Computed values

r²SCAN gives TaGdO₃ [Ima2] a heat of formation of -3.23 eV per atom.
HSE gives V₃Mg₄AgO₁₂ [I4̄2d] (temperature: 300) a lattice thermal cond. κ_latt ∥ c (T = 300 K, HSE06, Boltzmann eq.) of 2.10 W/(m K).
strained cells' levels (r2SCAN, without spin-orbit coupling) gives AgNaSb₂ [Pna2₁] (temperature: 900, bands: hse06, carriers: electrons, doping: 19) a deformation potential Ξ of the conduction band of 1.8 eV.
r2SCAN+U predicts that Cr₃Ga₃Fe₂Cs₄O₁₆ [P4̄] has a volume per atom of 19.4 A^3/atom.
PET-MAD, anharmonic (SCPH), static frequency at 300 K, on a structure that the potential relaxed and DFT didn't predicts that Ta₂Ti₂SrBa₂KO₁₂ [P4̄m2] (temperature: 300) has a static SCPH frequency of the lowest zone-center optical mode at 300 K using an MLIP of 100 1/cm.
r²SCAN gives Ta₃YO₉ [P2₁/m] a modulus of rigidity of 93 GPa and a Young's modulus of elasticity of 231 GPa.
r2SCAN+rVV10 predicts that Al₃In₂Sb₅ [Cmc2₁] has a volume per atom of 31.2 A^3/atom.
r²SCAN gives SnBaSeS₂ [Pnma] (carriers: electrons, per-atom: 0.1) a r2SCAN-calculated critical temperature for superconductivity at an electron doping level of 0.1 per atom of 11.1 K, a superconducting critical temperature Tc at an electron doping of 0.1 per atom (anisotropic theory, r2SCAN) of 11.8 K, a r2SCAN electron-phonon coupling constant λ at a doping of 0.1 electrons per atom of 1.05 and an Allen-Dynes logarithmic average frequency ωln for n-type doping of 0.1 carriers per atom, calculated with r2SCAN of 12.6 meV.